Simulation summary

Within r²SCAN+rVV10, Ba3Sn2As4 (#14) is found to have a formation energy from the elements of -1.02 eV per atom. N on O's site in Ba5As2O2 (Ima2) was studied in r²SCAN+rVV10, against HSE06's band edges, where its depth ΔE of the deepest defect level from the closer of E_c and E_v equals 0.56 eV, its acceptor level above the VBM equals 0.56 eV and its acceptor PL peak energy equals 0.73 eV. Within r2SCAN, Re2Co21B6 (#225) is found to have a magnetic moment per atom of 0.82 μ_B/atom. Within r2SCAN, NbCoB2(210) surface (#62) is found to have an electron work function of 4.59 eV. keithconnite (Pd20Te7) was studied in RPBE (remark: −1.92 eV on another face), where its RPBE-calculated ΔE_ads(O) − ΔE_ads(OOH) equals -2.14 eV. Within r2SCAN, the (100) surface of Nb5Si4 (P41212) is found to have a surface energy per unit area of 2.09 J m-2. Na6GaAs3 (#14) was studied in r²SCAN+rVV10, where its shear modulus μ equals 20 GPa and its elastic modulus equals 50 GPa. Within r2SCAN, β-BiAsO4(001) surface is found to have a surface energy per unit area of 0.61 J m-2.